Within r2SCAN+rVV10, at 300 K with vibrations, Be2 Eu1 Ge2 Li2 [R-3m] is found to have a r2SCAN volume at room temperature including vibrational effects of 16.82 Å^3/atom.
Ta1 Te4 [P4/mcc] was studied in r2SCAN+rVV10, where its net spin moment equals 0.00 μB/atom.
Br6 K2 Ti1 [Fm-3m] was studied in PBE, where its formation energy per atom equals -1.47 eV/atom. Measurements on Br6 K2 Ti1 (phase not stated) find a formation enthalpy of -1493 kJ/mol.
K1 Mo1 Sn3 [Pm-3m] was studied in r2SCAN, where its formation energy per atom equals 0.08 eV/atom.
Within PBE, Nb1 O6 Sr2 Y1 [P2_1/c] is found to have a net spin moment of 0.00 μB/atom.
Within r2SCAN+rVV10, Ag1 As1 Se2 [R3m] is found to have a density ρ of 6.11 g cm⁻³, a signed distance to the hull of all other phases (positive above) of 96 meV/atom and a cohesive energy of the solid of 2.95 eV/atom.
Au1 Gd1 In1 [P-62m] was studied in r2SCAN, where its highest magnetic moment on any atom equals 7.13 μ_B, its spontaneous magnetization equals 0.00 T and its abs(P(E_F)) equals 0.0 %.
Within r2SCAN, Fe3 Na5 O10 Ru2 [C2/m] is found to have a formation energy per atom of -1.58 eV/atom.
Within PBE, Mn1 Ni2 Ta1 [I-4m2] is found to have a highest magnetic moment on any atom of 2.67 μ_B, a spontaneous magnetization of 0.69 T, an abs(P(E_F)) of 58 % and an energy of the lowest non-ferromagnetic order relative to the ferromagnetic state of 60 meV per magnetic atom.
Within r2SCAN+rVV10, Br4 Cr1 Rb2 [Cmce] (remark: the magnetic order is undecided) is found to have a highest magnetic moment on any atom of 3.57 μ_B, a spontaneous magnetization of 0.20 T and an energy of the lowest non-ferromagnetic order relative to the ferromagnetic state of 0.0 meV per magnetic atom.
Cs2 Fe2 K1 S4 [C2/m] was studied in r2SCAN, where its highest magnetic moment on any atom equals 3.34 μ_B, its spontaneous magnetization equals 0.00 T and its energy of the lowest non-ferromagnetic order relative to the ferromagnetic state equals -210 meV per magnetic atom.
Ta7Nb3Ir3Pt7 [Pmm2] was studied in PBE, where its formation energy per atom equals -0.61 eV/atom.
Hf1 Ta1 V3 W1 [P6_3mc] was studied in r2SCAN, where its shear modulus equals 56 GPa and its tensile modulus equals 154 GPa.
Mn2 Ni1 O6 V1 [R3] was studied in r2SCAN+rVV10, where its density ρ equals 5.43 g cm⁻³, its signed distance to the hull of all other phases (positive above) equals 30 meV/atom, its cohesive energy of the solid equals 5.49 eV/atom and its DOS at the Fermi level equals 0.20 per eV per atom.
Within r2SCAN, Cu1 Ge1 Li1 Mn1 [F-43m] is found to have an energy of the lowest non-ferromagnetic order relative to the ferromagnetic state of -144 meV per magnetic atom.
EuPdPt2 [R-3m] was studied in r2SCAN, where its highest magnetic moment on any atom equals 6.73 μ_B, its spontaneous magnetization equals 1.04 T, its abs(P(E_F)) equals 52 % and its energy of the lowest non-ferromagnetic order relative to the ferromagnetic state equals 12 meV per magnetic atom.